Simulation summary

* β-Si3N4 (P63/m), interstitial H next to interstitial H, charge 0, C3h symmetry: DFT-r2SCAN bond length H-H (at the defect) 0.734 Å, net spin moment 0 μB
* monoclinic HfO2, defect pair of H in an interstitial position and H in an interstitial position, defect charge 0, C1 point symmetry: PBEsol at r²SCAN's lattice bond length H-H (at the defect) 0.771 Å